When an O atom (bonded to 1 In and 3 Zn; 3.50 Å from the defect) at an O vacancy (charge +2; the missing O was bonded to 2 Ga and 2 Zn; nearest metals Ga at 1.9 Å, Zn at 2.4 Å, Ga at 2.4 Å, Zn at 2.5 Å and Zn at 3.6 Å) in amorphous InGaZnO_x (In/Ga/Zn molar ratio 2/1/3) is calculated with DFT (r2SCAN) (remark: such values missed their lab check; a learned potential made the glass; includes a lasting rearrangement of the glass), the quadrupole coupling C_Q of ¹⁷O is 1.28 MHz and the field-gradient asymmetry η is 0.55.

We ran LAK on r²SCAN geometries on an O atom (bonded to 1 In, 1 Ga and 1 Zn; 3.01 Å from the defect) at interstitial H (charge -1; as a hydroxyl; nearest metals Ga at 2.3 Å, Ga at 2.5 Å, Ga at 2.6 Å, Zn at 2.6 Å and In at 2.6 Å) in amorphous InGaZnO_x (In/Ga/Zn molar ratio 2/1/2) (remark: such values missed their lab check; a learned potential made the glass; metals trap two of the electrons, and in HSE06 such forms are almost never as stable as charge +1; includes a lasting rearrangement of the glass) and found that its quadrupole coupling C_Q of ¹⁷O is 3.62 MHz.

We ran HSE06 on r²SCAN geometries on an O atom (bonded to 1 In and 2 Ga; 3.54 Å from the defect) at interstitial H (charge -1; as a hydroxyl; nearest metals Ga at 2.5 Å, Ga at 2.6 Å, Ga at 2.8 Å, Ga at 3.0 Å and Ga at 3.2 Å) in amorphous In-Ga-O with In:Ga = 1:5 (remark: such values missed their lab check; a learned potential made the glass; metals trap two of the electrons, and in HSE06 such forms are almost never as stable as charge +1; includes a lasting rearrangement of the glass) and found that its quadrupole coupling C_Q of ¹⁷O is 6.22 MHz.

We ran HSE06 on r²SCAN geometries on an O atom (bonded to 1 In, 1 Ga and 1 Zn; 3.40 Å from the defect) at an O vacancy with one H 4.2 Å away (charge -1; as H on metal; the missing O was bonded to 2 In and 1 Zn; the metals nearest to the vacant site are In at 1.6 Å, In at 1.8 Å, Zn at 2.2 Å, Zn at 2.6 Å and In at 3.4 Å) in low-density amorphous structure of InGaZnO4 at 5.24 grams per cubic centimetre (remark: such values missed their lab check; a learned potential made the glass; metals trap two of the electrons, and in HSE06 such forms are almost never as stable as charge +1) and found that its quadrupole coupling C_Q of ¹⁷O is -4.51 MHz.

We ran LAK on r²SCAN geometries on an O atom (bonded to 3 In and 1 Zn at 1.96 to 2.18 Å) in amorphous In-Ga-Zn oxide (In:Ga:Zn = 3:1:1) (defect-free, quenched sample 7) (remark: such values missed their lab check; a learned potential made the glass) and found that its quadrupole coupling C_Q of ¹⁷O is 1.35 MHz.

We ran LAK on r²SCAN geometries on an O atom (bonded to 1 In and 2 Ga at 1.90 to 2.15 Å) in amorphous In-Ga-O with In:Ga = 1:2 (pristine, quenched model 5) (remark: such values missed their lab check; a learned potential made the glass) and found that its quadrupole coupling C_Q of ¹⁷O is 2.87 MHz.

We ran DFT (r2SCAN) on an O atom (bonded to 1 In and 3 Zn; 3.54 Å from the defect) at an O vacancy (charge +2; the missing O was bonded to 1 Ga and 3 Zn; nearest metals Ga at 1.8 Å, Zn at 2.0 Å, Zn at 2.3 Å, Zn at 2.5 Å and Ga at 2.9 Å) in amorphous InGaZnO_x (In/Ga/Zn molar ratio 1/1/4) (remark: such values missed their lab check; a learned potential made the glass) and found that its quadrupole coupling C_Q of ¹⁷O is -1.42 MHz and its field-gradient asymmetry η is 0.53.

We ran DFT (r2SCAN) on an O atom (neighbours Zn at 2.00 Å (which has 4 O), In at 2.03 Å (5 O), In at 2.23 Å (6 O), In at 2.39 Å (6 O); 2.11 Å from the defect) at an O vacancy (charge +2; the missing O was bonded to 4 In; nearest metals In at 1.8 Å, In at 2.4 Å, In at 2.9 Å, In at 3.0 Å and Zn at 3.2 Å) in amorphous In-Zn-O with In:Zn = 5:1 (remark: such values missed their lab check; a learned potential made the glass) and found that its quadrupole coupling C_Q of ¹⁷O is -1.65 MHz and its field-gradient asymmetry η is 0.19.

When an O atom (bonded to 3 In and 1 Zn at 1.97 to 2.63 Å) in amorphous In-Zn oxide (In:Zn = 1:2) (defect-free, quenched sample 3) is calculated with LAK on r²SCAN geometries (remark: such values missed their lab check; a learned potential made the glass), the quadrupole coupling C_Q of ¹⁷O is -2.16 MHz.

We ran LAK on r²SCAN geometries on an O atom (bonded to 4 In; 3.65 Å from the defect) at interstitial H (charge +1; as a hydroxyl; nearest metals In at 2.4 Å, In at 2.6 Å, Ga at 2.8 Å, In at 2.8 Å and In at 3.0 Å) in amorphous In-Ga-O with In:Ga = 3:1 (remark: such values missed their lab check; a learned potential made the glass; includes a lasting rearrangement of the glass; the sign means little, as η is near 1) and found that its quadrupole coupling C_Q of ¹⁷O is -2.59 MHz.

When an O atom (bonded to 3 Ga at 1.86 to 1.96 Å) (the highest in coupling of 3 such) in amorphous Ga-Zn oxide (Ga:Zn = 5:1) (defect-free, quenched sample 8) is calculated with LAK on r²SCAN geometries (remark: such values missed their lab check; a learned potential made the glass), the quadrupole coupling C_Q of ¹⁷O is 6.38 MHz.

We ran LAK on r²SCAN geometries on an O atom (bonded to 2 In and 1 Zn at 1.91 to 2.09 Å) in amorphous In-Ga-Zn oxide (In:Ga:Zn = 1:2:1) (defect-free, quenched sample 5) (remark: such values missed their lab check; a learned potential made the glass) and found that its quadrupole coupling C_Q of ¹⁷O is 4.22 MHz.